Calculated properties

[r²SCAN] WSe2, sheet: electron affinity = 3.68 eV